Task: estimate the r²SCAN+rVV10 with HSE06 band edges result for a Mn(i) center in ordered GeSe0.75S0.25 [P-1] (ordered alloy, under the most favorable growth conditions for the defect, Δμ_Mn = -1.8 eV relative to the elemental phase) (remark: a lower state may be missing; the defect may not keep this charge in a larger cell; not checked against measurements).
Answer: energy of formation for net charge +3 with the electron chemical potential at the VBM 1.32 eV

Task: estimate the r²SCAN with HSE06 band edges result for a Sb(Si) center in zirconium silicate [I41/amd] (best-case growth conditions for incorporation, μ_Sb = -2.29 eV and μ_Si = -7.11 eV with the elemental standard states as zero) (remark: not converged with the cell's size; not checked against measurements).
Answer: energy of formation for net charge +1 with the electron chemical potential at the VBM -0.59 eV, energy of formation for net charge 0 with the electron chemical potential at the VBM 3.10 eV, energy of formation for net charge -1 with the electron chemical potential at the VBM 6.88 eV and defect formation enthalpy with the Fermi energy at midgap 2.63 eV

Task: estimate the r²SCAN with HSE06 band edges result for a Ru(i) center in ordered Ga0.75Al0.25P [P-43m] (ordered alloy, under the most favorable growth conditions for the defect, Δμ_Ru = -0.7 eV relative to the elemental phase) (remark: a lower state may be missing; an unsure finite-size correction; not checked against measurements).
Answer: energy of formation for net charge +3 with the electron chemical potential at the VBM 2.69 eV

Q: What does r²SCAN+rVV10 with HSE06 band edges give for vanadium on the cadmium site in wurtzite cadmium sulfide (best-case growth conditions for incorporation, μ_V = -1.59 eV and μ_Cd = -0.47 eV with the elemental standard states as zero) (remark: the defect may not keep this charge in a larger cell; an unsure finite-size correction; not checked against measurements)?
A: The energy of formation for net charge +3 with the electron chemical potential at the VBM is -0.54 eV.

Q: What does r²SCAN+rVV10 with HSE06 band edges give for a Cd(In) center in ordered In0.75Al0.25As [P-43m] (ordered alloy, at the chemical-potential limit that minimizes the defect formation energy, μ_Cd = -0.17 eV and μ_In = -0.61 eV referenced to the elements) (remark: not checked against measurements)?
A: The energy of formation for net charge 0 with the electron chemical potential at the VBM is 0.81 eV, the energy of formation for net charge -1 with the electron chemical potential at the VBM is 0.92 eV and the defect formation enthalpy with the Fermi energy at midgap is 0.40 eV.